Calculations on the (010) face of HfSiO₄ (#65) (13.1 Å film) with PBE0@PBE yield a calculated energy band gap of 4.3 eV. Experiment gives bulk HfSiO4 (amorphous) a band gap of 6.0 eV. Calculations on iridium nickel silicide (IrNiSi₂) (#31) with RPBE yield a calculated energy band gap of 0.0 eV.